First-principles data

At the RPBE ΔSCF on r2SCAN+rVV10 geometries level, a surface Ta atom (bonded to 5 N, and to O of the adsorbate; 0.2 Å below the adsorbate-free surface's top heavy atom) beside intact adsorbed MoOCl4 on TaN(100) (cubic, clean, distorted) (areal coverage of 0.65 per square nanometer) (remark: its lab check passed, but had no case like this; the thin slab distorts; the surface is metastable, as it has a lower form; partly dissociated, with a bond stretched by over 18%; the slab is probably too thin, so it may be 0.4 eV off; at best metastable, as a reacted form is lower) shows a core-level Ta 4f7/2 binding-energy shift (relative to the substrate's own line) of 0.13 eV.